First-principles data

Task: estimate the HSE result for the (1 1 0) facet of ordered BeTe₀.₅Se₀.₅ (P-4m2, tetragonal) (top layer half a plane of Be, then TeSe, from the bulk band edges).
Answer: EA 3.70 eV

Task: estimate the HSE result for the (1 0 -1) facet of MnBa₂O₃ (C2/c, monoclinic) (top layer BaMn, then BaO₂, from the bulk band edges).
Answer: EA -0.27 eV

Task: estimate the r²SCAN+U result for the (0 0 1) facet of β-CrPO₄ (Cmcm, orthorhombic) (top layer half a plane of Cr, then O, from the bulk band edges).
Answer: EA 3.37 eV

Task: estimate the HSE result for the (110) surface of Ag2CdSiTeS3 (Cm) (ending in half a plane of Te over Cd, from the bulk band edges).
Answer: EA 4.10 eV

Task: estimate the r²SCAN+rVV10 result for the (0 0 1) facet of C₃H₄KN₇O (P2₁, monoclinic) (top layer H, then HNO, from the bulk band edges).
Answer: EA 2.31 eV

Q: What does HSE give for the (100) surface of AgSbO(SeO3)2 (Cmcm) (ending in Se over O, from the bulk band edges)?
A: The EA is 2.60 eV.

Q: What does HSE give for the (0 0 1) facet of ordered Mg₀.₂Hg₀.₄Cd₀.₄Te (I-4m2, tetragonal) (top layer half a plane of Hg, then Te and Hg, from the bulk band edges)?
A: The EA is 4.28 eV.

Task: estimate the r²SCAN+rVV10 result for the (0 0 1) facet of ordered CdTe₀.₇₅S₀.₂₅ (Pmm2, orthorhombic) (top layer half a plane of Cd, then TeS, from the bulk band edges).
Answer: EA 4.39 eV

Q: What does r²SCAN+U give for the (0 0 1) facet of angelellite (Fe₄O₁₁As₂) (top layer O, then Fe, from the bulk band edges)?
A: The EA is 4.60 eV.

Task: estimate the r²SCAN result for the (010) surface of HgZnS2 (Pmc21) (ending in HgS over Zn, from the bulk band edges).
Answer: EA 4.95 eV

Q: What does HSE give for the (01-12) facet of ordered Mg₀.₇₅Zn₀.₂₅O (R-3m, rhombohedral) (top layer half a plane of O, then half a plane of Mg, half a plane of O and MgZn, from the bulk band edges)?
A: The EA is 2.91 eV.

Q: What does HSE give for the (1 0 -1) facet of monoclinic ScNa₃F₆ (top layer F, then F, from the bulk band edges)?
A: The EA is 0.49 eV.

Task: estimate the r²SCAN result for the (0 0 1) facet of Zr₃Sr₅F₂₂ (P2₁2₁2, orthorhombic) (top layer Sr, then Sr and 2 F, from the bulk band edges).
Answer: EA 1.89 eV

Task: estimate the r²SCAN result for the (0 0 1) facet of WCuO₃F₂ (P2₁/m, monoclinic) (top layer half a plane of Cu, then 2 F, from the bulk band edges).
Answer: EA 6.41 eV

Q: What does r²SCAN+rVV10 give for the (0 1 0) facet of Ca₂SbF (Cmce, orthorhombic) (top layer F, then Ca, from the bulk band edges)?
A: The EA is 1.84 eV.

Task: estimate the HSE result for the (10-10) facet of InNiLa₃S₇ (P6₃, hexagonal) (top layer half a plane of Ni, then S, from the bulk band edges).
Answer: EA 3.32 eV

Task: estimate the r²SCAN result for the (0 0 1) facet of GaPO₄ (C222₁, orthorhombic) (top layer half a plane of Ga, then O, from the bulk band edges).
Answer: EA 3.45 eV

Q: What does r²SCAN give for the (1 1 1) facet of BiCa₂O₄ (Fd-3m, cubic) (top layer half a plane of Ca, then Bi, from the bulk band edges)?
A: The EA is 3.17 eV.

Task: estimate the HSE result for the (1 0 1) facet of Pt₄Ti₂HfSb₄ (I-42m, tetragonal) (top layer Sb, then Pt, from the bulk band edges).
Answer: EA 3.60 eV

Task: estimate the HSE result for the (10-11) facet of Ba₆SrZrB₆O₁₈ (R-3, rhombohedral) (top layer Ba, then 2 O, from the bulk band edges).
Answer: EA -0.95 eV

Task: estimate the r²SCAN+rVV10 result for the (0 0 1) facet of Al₂Ba₃P₄ (Pnma, orthorhombic) (top layer P, then 2 Al, from the bulk band edges).
Answer: EA 3.45 eV

Task: estimate the HSE result for the (112) surface of Zn2TeSe (P-4m2) (ending in Zn2TeSe over Zn2TeSe, from the bulk band edges).
Answer: EA 3.82 eV

Q: What does r²SCAN give for the (20-1) surface of Cu2TiS3 (C2/m) (ending in S over S and Ti, from the bulk band edges)?
A: The EA is 5.01 eV.

Task: estimate the r²SCAN result for the (1 1 -1) facet of CuNa₂F₄ (P2₁/c, monoclinic) (top layer NaF, then F, F, NaF and 2 Cu, from the bulk band edges).
Answer: EA 4.00 eV